Simulation summary

| Formula | Space group | System | Theory | Remark | Result |
|---|---|---|---|---|---|
| (1 1 0) tetragonal NiCuZnAl surface | P4mm, #99 | 6.1 Å film | HSE06 hybrid DFT | doubtful | DOS within ~0.2 eV of E<sub>F</sub> 0.276 states/eV per atom |
| SrMg2Ag2Sn2 | R-3m | - | SCAN+rVV10 | - | DOS within ~0.2 eV of E<sub>F</sub> 0.220 states/eV per atom |
| triclinic CsLi<sub>2</sub>YBr<sub>6</sub> | P1, #1 | neutral bromine vacancy (V<sub>Br</sub>) (site 6 of 6), 30-atom cell, from the pure elements | BEEF-vdW | doubtful: it includes the strain energy of another functional's geometry | formation energy E<sub>f</sub> 4.18 eV |
| trigonal CsAgRuBr<sub>6</sub> | P312, #149 | - | DFT (PBEsol) | - | volume per atom 35.9 Å3/atom |
| rhombohedral PtPbBi<sub>6</sub>I<sub>12</sub> | R-3, #148 | - | r2SCAN+D3(BJ) | - | length of lattice vector a 16.01 Å; length of lattice vector c 11.04 Å |
| tetragonal Hf<sub>2</sub>RhAu<sub>3</sub> | P4mm, #99 | neutral rhodium-on-gold antisite defect (Rh<sub>Au</sub>) (next to 5 Au and 5 Hf), 24-atom cell | v2-sregTM | - | DOS within ~0.4 eV of E<sub>F</sub> 0.388 states/eV per atom |
| (1 1 0) cubic PbS<sub>2</sub> surface | Pa-3, #205 | 9.7 Å film | mBEEF | - | electron affinity 3.32 eV |
| monoclinic PbAl<sub>2</sub>TiO<sub>6</sub> | C2/c, #15 | - | r2SCAN+rVV10 | - | conduction-band effective mass 1.88 mₑ |
| zincblende CdTe | F-43m, #216 | nickel at the cadmium position (Ni<sub>Cd</sub>), 1 in 16 | r2SCAN meta-GGA | - | length of lattice vector a 6.514 Å; average of the 4 shortest interatomic distances from the doping site 2.568 Å; atomic volume change ΔΩ/Ω<sub>0</sub> -2.224 % |
| cubic MgRh<sub>2</sub> | Fd-3m, #227 | lead at the magnesium position (Pb<sub>Mg</sub>), 12.5% Pb | DFT (PBEsol) | - | DOS within ~0.4 eV of E<sub>F</sub> 1.072 states/eV per atom |
| MgPbSnSe3 | P3m1 | neutral Pb-on-Se antisite (next to 3 Mg and 3 Sn), 54-atom cell | HLE16 | doubtful | net magnetic moment of the simulation cell (spin only) 2 μ_B; largest single-site spin moment (m<sub>max</sub>) 0.385 μ_B |
| cubic MoCu<sub>3</sub>Se<sub>4</sub> | P-43m, #215 | - | HSEsol | - | DOS within ~0.4 eV of E<sub>F</sub> 0.588 states/eV per atom |